Computed values

| Compound | Symmetry | System | Method | Remark | Result |
|---|---|---|---|---|---|
| MnAlCl6 | C2 | - | r2SCAN+rVV10 | - | energy barrier for interlayer sliding 0.86 meV/Å²; interlayer sliding barrier (at the harder gap if there are two) 0.86 meV/Å² |
| (010)-oriented TiNb2C3 surface | Immm | - | r²SCAN | on (010), next to C and Ti | dissociation barrier of adsorbed H2 (r2SCAN) 0.72 eV; dissociative adsorption barrier of gas-phase H2 (r2SCAN) 0.57 eV; H2 dissociated-state energy with the fragments next to each other (r2SCAN meta-GGA) 0.52 eV; r2SCAN transition-state energy for H2 dissociation 0.57 eV |
| Ca35NbN12Te18 | P1 | - | r2SCAN+rVV10 | - | D_calc 4.09 g/cm^3; energy relative to competing phases 54 meV/atom; E_coh 4.36 eV per atom |
| SiC6As2H18Cl4 | P21/c | - | DD-r2SCANH with spin-orbit coupling | - | calculated electronic band gap 6.88 eV |
| CaAsP2 | P-1 | - | HSE06 | - | calculated min. direct gap 0.36 eV; calculated band gap including spin-orbit coupling 0.36 eV |
| Tb4Pb2C | I4/mmm | boron interstitial defect (B_i) | r²SCAN | 4f moments left out | binding energy of an extra boron atom to the host lattice -1.02 eV; relaxation volume of one B interstitial 15.8 Å³; M_tot(host cell + one B atom) − M_tot(host cell) 0.00 μB |
| InSb2S4I | C2/m | (10-1) surface | r²SCAN | - | surface energy per unit area 0.11 J/m2 |
| WRh7 | Fm-3m | - | r²SCAN | - | D_calc 13.49 g/cm^3; energy relative to competing phases 54 meV/atom; E_coh 5.87 eV per atom; DOS(E_F) 0.87 per eV per atom |